DFT results

| Compound | Space group | Case | Theory | Remark | Result |
|---|---|---|---|---|---|
| cubic GaP | F-43m | Li interstitial at the (111) CTB, rotational twin, defect charge q = +1 | PBEsol on rescaled r2SCAN geometries (VASP) | not checked against measurements; a relaxation didn't converge; uncertain by about 0.005 eV from the potential step across the fault | minimum segregation energy over sites in the planar fault, for the side of the polar fault on which the defect has the lower energy, negative if bound to the fault -0.012 eV |
| water-induced Si–O bond scission in aqueous Si(OH)F2-OSiH3 (a molecular model of SiO2) | - | no further explicit waters, etchant at 1 mol/L, an alternative to the lowest path found, associative path | ωB97M-V/SMD//B3LYP-D4 | this method missed its lab check; the vibrations don't confirm a saddle | overall free-energy barrier ΔG‡ (25 °C, largest climb from the reactants or any earlier minimum) 121.1 kJ mol⁻¹ |
| clean Al(110) + 6.7 Cl/nm² | - | recoil ejection of Al from the surface, kick along the outward normal to the Al atom, which has 7 Al-Al and 2 Al-Cl bonds to the surface and lies 2.08 Å below the highest atom, 0.90 nm² cell at 0 K, one trajectory after a recoil of 8.192 eV, the departing fragment being the kicked atoms with any ligands that hung on them, less any that have broken away | r2SCAN molecular dynamics | - | maximum restoring force on the departing fragment 7.84 eV/Å; rise of the departing fragment at the maximum attractive force 1.07 Å |
| fluorinated α-Al2O3(1-102), with 8.2 terminal F and 8.2 bridging F per nm² | - | band of the Al-F stretch of F bonded to Al (the higher in wavenumber of 2 such; one mode per cell), lateral cell size 1.2 nm² | DFT (PBEsol) | not checked against measurements; rough, from few k-points | in-plane IR intensity per cell (x + y) 4.6 km/mol |
| orthorhombic Si2CN4 | Aea2 | interstitial ruthenium | r2SCAN with HSE06 band edges | a lower state may be missing; less sure for a partly filled d or f shell; an unsure finite-size correction; the carriers may be the host's own; a charge may not be stable; the host's gap may be too narrow | (2-/3-) triple acceptor level above the valence band 4.97 eV; (2-/3-) triple acceptor level below the conduction band 0.81 eV; (3-/4-) transition level above the valence band 5.40 eV; (3-/4-) transition level below the conduction band 0.37 eV |
| amorphous Ga-Zn oxide (Ga:Zn = 2:1) | - | O atom (bonded to 1 Ga and 2 Zn at 1.80 to 1.96 Å), defect-free, quenched sample 5 | r2SCAN meta-GGA | such values missed their lab check; a learned potential made the glass | ¹⁷O QCC (C_Q) 4.86 MHz; η (EFG) 0.22 |
| polar orthorhombic HfO2 | Pca2_1 | strontium-on-hafnium substitution paired with interstitial hydrogen, energetically preferred configuration in each charge state | HSE06 hybrid DFT | not checked against measurements | E_f(strained) − E_f(unstrained) for q = -1 at EF = E_VBM, hydrostatic ΔV/V0 = -1.5% 316 meV; E_f(strained) − E_f(unstrained) for q = -1 at EF = E_VBM, hydrostatic ΔV/V0 = +1.5% -305 meV; formation enthalpy change of the defect in charge state -1 with -2% equibiaxial strain in the (001) plane, Fermi energy at the valence-band edge 517 meV; formation enthalpy change of the defect in charge state -1 with +2% equibiaxial strain in the (001) plane, Fermi energy at the valence-band edge -512 meV; change in defect formation energy at -1% strain under uniaxial stress along [100], charge state -1, Fermi level at the VBM 60 meV; change in defect formation energy at +1% strain under uniaxial stress along [100], charge state -1, Fermi level at the VBM -58 meV |
| Al(C2H5)F2 adsorbed on Al-terminated NiAl(100) | - | - | rev-vdW-DF2 | this method missed its lab check on binding energies | harmonic ΔG_ads at 200 °C, 10 Pa -1.19 eV; harmonic ΔG_ads at 300 °C, 10 Pa -0.92 eV; harmonic ΔG_ads at 400 °C, 10 Pa -0.65 eV |